DFT results

Task: estimate the TM result for neutral interstitial H in Ba2HgAsBi (space group Cc) (30-atom supercell, referenced to the pure elements) (remark: doubtful: it includes the strain energy of another functional's geometry).
Answer: formation enthalpy 0.51 eV

Task: estimate the PBEsol result for a neutral vacancy on the S sublattice in a sheet of AlSCl (36-atom supercell, referenced to the pure elements).
Answer: formation enthalpy 3.93 eV

Q: What does PBEsol give for a neutral Na vacancy (4-fold site) in Na2HOBr (space group P21/m) (30-atom cell, from the pure elements)?
A: The formation enthalpy is 3.92 eV.

Task: estimate the r²SCAN-L result for a neutral vacancy on the O sublattice (next to 2 Ni and 2 Zn) in NiZn2O4 (space group Imma) (28-atom supercell, referenced to the pure elements) (remark: doubtful: it includes the strain energy of another functional's geometry).
Answer: formation enthalpy 1.82 eV

Q: What does PBEsol give for a neutral Mo vacancy (next to 6 N) in Ta2Mo2CN3 (space group P3m1) (32-atom cell, from the pure elements)?
A: The formation enthalpy is 2.01 eV.

Task: estimate the r²SCAN+D3(BJ) result for a neutral vacancy on the Zn sublattice in Y4ZnN3 (space group P6_3/mmc) (48-atom supercell, referenced to the pure elements) (remark: doubtful: it includes the strain energy of another functional's geometry).
Answer: formation enthalpy 0.99 eV

Q: What does SevenNet-0 (machine-learned potential) give for neutral interstitial O in LiPdH (space group P4/mmm) (48-atom supercell, referenced to the pure elements)?
A: The formation enthalpy is -1.41 eV.

Q: What does PBEsol give for a neutral Ag vacancy (12-fold site) in Ag4CuIn (space group P4/mmm) (24-atom cell, from the pure elements)?
A: The formation enthalpy is 0.59 eV.